[PET-OMAD-S+D3(BJ) (machine-learned potential)] Ag2GeSTe2 (Cmc21): volume per atom = 25.6 Å³/atom
[r2SCAN] tetragonal NbV5W4 (P4/mmm): crystallographic density Dx = 12.27 g cm⁻³, mean nearest-neighbour distance = 2.655 Å, cell parameter a = 3.075 Å, c = 15.50 Å, average V-site bond length (8 nearest neighbors) = 2.671 Å